Computed values

[r²SCAN+rVV10] calcium bismuth ruthenium oxide (Ca₂BiRu₂O₇) (No. 36), (310)-oriented surface: workfunction = 3.63 eV
[the study of adsorption in HSE06+D4 (starting from r²SCAN+rVV10's structures)] palladium platinum tin sulfide (PdPt₂Sn₃S₃) (No. 29), (010)-oriented surface, slab: large: E_ads of CO (HSE06+D4) = -0.85 eV